DFT results

LiAlSiGeO<sub>6</sub> in P2 (under biaxial strain of +1% in the (010) plane, other dimensions fixed) was studied in G0W0+BSE, where its binding energy of the lowest direct exciton equals 1.316 eV, its energy of the lowest bright exciton equals 6.779 eV and its refractive index at 589 nm with excitons equals 1.542.
Within HSE06+BSE, SeOCl<sub>2</sub> in P2<sub>1</sub>/m is found to have a binding energy of the lowest direct exciton of 1.824 eV and an energy of the lowest bright exciton of 2.549 eV.
Within G0W0+BSE, 2H-YCuO<sub>2</sub> (under biaxial strain of +1.2% in the (10-10) plane) is found to have a binding energy of the lowest direct exciton of 1.088 eV, an energy of the lowest bright exciton of 3.783 eV and a refractive index at 589 nm with excitons of 2.248.
Within G0W0+BSE, CaSeO<sub>3</sub> in P2<sub>1</sub>/c is found to have a binding energy of the lowest direct exciton of 1.183 eV, an energy of the lowest bright exciton of 5.305 eV and a refractive index at 589 nm with excitons of 1.941.
K<sub>5</sub>AgO<sub>2</sub>Se in P4/mmm was studied in HSE06+BSE, where its binding energy of the lowest direct exciton equals 1.323 eV.
CrF<sub>6</sub> in R-3 (under 4 GPa) was studied in HSE06+BSE, where its binding energy of the lowest direct exciton equals 2.186 eV and its energy of the lowest bright exciton equals 2.338 eV.
NaBaLaBr<sub>6</sub> in P3 was studied in HSE06+BSE (remark: doubtful), where its binding energy of the lowest direct exciton equals 0.976 eV, its energy of the lowest bright exciton equals 4.393 eV and its refractive index at 589 nm with excitons equals 2.049.
Within HSE06+BSE, Cd2HfTiO6 in R3 (-3% uniaxial strain along [0001]) is found to have a binding energy of the lowest direct exciton of 0.471 eV, an energy of the lowest bright exciton of 4.424 eV and a refractive index at 589 nm with excitons of 2.303.